Crystal & Symmetry & Method & Bulk elastic modulus [GPa] \\
\hline
MgGa2GeN4 & Pm & SevenNet-0 (machine-learned potential) & 161 \\